Simulation summary

A B substitutional on N in Hf<sub>4</sub>MoC<sub>3</sub>N<sub>2</sub> in R-3m, rhombohedral (1/6 substitution) was studied in HSE06, where its DOS near E<sub>F</sub> (about ±0.4 eV) equals 0.196 states/eV per atom.
Within r2SCAN+SOC, a Nb substitutional on Ta in TaTcIrAl in F-43m, cubic (doped with 12.5% niobium) is found to have a DOS near E<sub>F</sub> (about ±0.4 eV) of 0.051 states/eV per atom.
Pd<sub>3</sub>PtAu<sub>2</sub>Zn<sub>2</sub> in I4mm, tetragonal was studied in r2SCAN+SOC, where its DOS near E<sub>F</sub> (about ±0.4 eV) equals 0.302 states/eV per atom.
A neutral Ga vacancy defect in Fe<sub>7</sub>Ga in I4/mmm, tetragonal (supercell of 32 atoms) was studied in r2SCAN+rVV10, where its DOS near E<sub>F</sub> (about ±0.4 eV) equals 0.634 states/eV per atom, its spin polarization near E<sub>F</sub> equals -51.23 %, its total spin magnetic moment of the cell equals 72.99 μB and its highest spin magnetic moment among all atomic sites equals 2.860 μB.